Calculated properties

MACE-MPA-0 (machine-learned potential) run on MgCaB₈ (#31) finished: heat of formation = -0.1 eV/atom
PET-MAD-S 1.6 (machine-learned potential) run on Sc4Ga3AlN8 (P-4) finished: heat of formation = -1.3 eV/atom
rev-vdW-DF2 run on Cd₂Sn₂SSe₃ (#6) finished: heat of formation = -0.5 eV/atom
DFT-LDA run on ScAl5N6 (R32) finished: heat of formation = -1.9 eV/atom